With DFT-PBEsol, we obtain for ZrCuIn intermetallic (F$\bar{4}$3m) a K$_{0}$ of 111 GPa.
Calculations on WSnSSe$_{3}$ (P3m1) with TM (remark: doubtful: it includes the strain energy of another functional's geometry) yield an E$_{f}$ of -0.34 eV/atom.
Calculations on the barium copper silver oxide BaCuAgO$_{2}$ (C2/c) with DFT-PBEsol yield a volume of 17.0 Å³ per atom.
With DFT (LDA), we obtain for PbSn$_{5}$C$_{4}$Ge$_{2}$ (P1) an E$_{f}$ of 0.80 eV/atom.
With DFT-PBEsol, we obtain for Zn2AuCu (P4/mmm) a ρλ perpendicular to the c-axis of 8.225 10⁻¹⁶ Ω m² and a ρ × λ parallel to the c axis of 8.493 10⁻¹⁶ Ω m².
With PET-OMat-S (machine-learned potential), we obtain for BaAg$_{2}$Sn$_{3}$ intermetallic (P6/mmm) (remark: without LO-TO splitting) a highest phonon wavenumber at q = 0 (without LO–TO splitting) of 147 cm-1.
With MACE-MPA-0+D3(BJ) (machine-learned potential), we obtain for the strontium calcium oxide Sr$_{3}$CaO$_{4}$ (Cmmm) an E$_{f}$ of -3.03 eV/atom.
With PET-MAD-S 1.6 (machine-learned potential), we obtain for FeSi-type RuSi (P213) (-3% biaxial strain in the (111) plane, other dimensions held) (remark: without LO-TO splitting) a highest phonon wavenumber at q = 0 (without LO–TO splitting) of 440 cm-1.
With HISS, we obtain for Y6Co4NiPd (I4/mmm) a calculated energy gap of 0.00 eV.
With PET-OMat-S (machine-learned potential), we obtain for HfIrSn intermetallic (F$\bar{4}$3m) a G$_{H}$ of 19.18 GPa, a VRH-averaged elastic modulus E of 54.98 GPa, an elastic tensor component C$_{11}$ of 183.5 GPa, an elastic tensor component C$_{12}$ of 113.5 GPa, an elastic tensor component C$_{44}$ of 12.53 GPa and a Poisson's ratio from the Hill-averaged bulk and shear moduli of 0.433.
Calculations on Au2ZnGeSe4 (I-4) with DFT-HSE06 (remark: doubtful: the gap is so narrow that the bands may be inverted) yield a directionally averaged hole effective mass (harmonic mean) of 0.077 m₀.
Calculations on the silver tin fluoride AgSnF$_{3}$ (P1) with DFT-PBEsol yield a volume of 15.5 Å³ per atom.